DFT results

Task: estimate the optPBE-vdW result for the Ag5Cu4 (010) surface in Fmmm (8.1 Å thick) (remark: doubtful: it includes the strain energy of another functional's geometry).
Answer: surface energy 1.11 J/m2

Q: What does hybrid DFT (HSE06) give for the FeCoPd2 (100) surface in I4/mmm (3.7 Å thick) (remark: doubtful: it includes the strain energy of another functional's geometry)?
A: The surface energy is 1.74 J/m2.

Task: estimate the SevenNet-0 (machine-learned potential) result for the LaYNi2Ge4 (110) surface in Amm2 (7.4 Å thick).
Answer: surface energy 0.97 J/m2

Q: What does HSE03 give for the (101) surface of Pb2SSe in P4/nmm (12.3 Å film) (remark: doubtful: it includes the strain energy of another functional's geometry)?
A: The surface energy is 0.31 J/m2.

Task: estimate the hybrid DFT (HSE06) result for the La2NiAl4Ge2 (100) surface in I4/mmm (4.2 Å thick) (remark: doubtful: it includes the strain energy of another functional's geometry).
Answer: surface energy 1.17 J/m2

Task: estimate the vdW-DF-C09 result for the (10-10) surface of Y3IrAu2In3 in P-62m (13.2 Å film) (remark: doubtful: it includes the strain energy of another functional's geometry).
Answer: surface energy 1.63 J/m2

Q: What does hybrid DFT (HSE06) give for the In5N2P2Sb (100) surface in I-4m2 (3.9 Å thick) (remark: doubtful: it includes the strain energy of another functional's geometry)?
A: The surface energy is 0.40 J/m2.

Task: estimate the DFT (LDA) result for the Sc2PdSi2 (100) surface in P4/mbm (6.3 Å thick) (remark: doubtful: it includes the strain energy of another functional's geometry).
Answer: surface energy 2.00 J/m2

Task: estimate the HSEsol result for the MgSc2Fe (110) surface in P4/mmm (11.0 Å thick) (remark: doubtful: it includes the strain energy of another functional's geometry).
Answer: surface energy 1.81 J/m2

Task: estimate the hybrid DFT (HSE06) result for the Ca2Ti2SnO8 (110) surface in C2/m (5.3 Å thick) (remark: doubtful: it includes the strain energy of another functional's geometry).
Answer: surface energy 0.82 J/m2

Task: estimate the hybrid DFT (HSE06) result for the (110) surface of Sc4Zr5 in I4/mmm (13.5 Å film) (remark: doubtful: it includes the strain energy of another functional's geometry).
Answer: surface energy 1.12 J/m2

Q: What does EAM (force field) give for the AgAl7 (11-20) surface in R-3m (7.2 Å thick)?
A: The surface energy is 1.06 J/m2.

Q: What does hybrid DFT (HSE06) give for the Hf2Zr3N4 (10-10) surface in P-3m1 (5.6 Å thick) (remark: doubtful: it includes the strain energy of another functional's geometry)?
A: The surface energy is 2.56 J/m2.

Task: estimate the r2SCAN+SOC result for the CaPtGa2 (010) surface in Cmcm (5.0 Å thick).
Answer: surface energy 0.97 J/m2

Task: estimate the MACE-MPA-0 (machine-learned potential) result for the BaAg4Sb2 (100) surface in P42/mnm (12.7 Å thick).
Answer: surface energy 0.47 J/m2

Task: estimate the SevenNet-0 (machine-learned potential) result for the (100) surface of Co4PtNi8 in C2/m (3.9 Å film).
Answer: surface energy 2.49 J/m2

Task: estimate the r2SCAN+rVV10 result for the Ti4Ag3 (110) surface in I4/mmm (6.1 Å thick).
Answer: surface energy 2.12 J/m2

Q: What does DFT (PBEsol) give for the (100) face of caesium lead bromide (CsPbBr3) in Cmcm (6.7 Å thick)?
A: The surface energy is 0.22 J/m2.

Task: estimate the DFT (r2SCAN) result for the (001) surface of RhSb2 in P21/c (12.0 Å film).
Answer: surface energy 0.94 J/m2

Task: estimate the LDA (VWN) result for the Co3Ni8 (100) surface in C2/m (3.8 Å thick) (remark: doubtful: it includes the strain energy of another functional's geometry).
Answer: surface energy 3.03 J/m2

Q: What does DFT (r2SCAN) give for the AgZnVO4 (100) surface in I-4 (5.1 Å thick)?
A: The surface energy is 0.54 J/m2.

Q: What does N12 give for the HfPd2Ag (110) surface in P4/mmm (7.2 Å thick) (remark: doubtful: it includes the strain energy of another functional's geometry)?
A: The surface energy is 1.49 J/m2.

Task: estimate the DFT (r2SCAN) result for the TiWB2 (110) surface in Amm2 (5.5 Å thick) (remark: doubtful: it includes the strain energy of another functional's geometry).
Answer: surface energy 3.34 J/m2

Q: What does DFT (LDA) give for the (100) surface of ZrCu2Si2 in I4/mmm (11.2 Å film) (remark: doubtful: it includes the strain energy of another functional's geometry)?
A: The surface energy is 2.06 J/m2.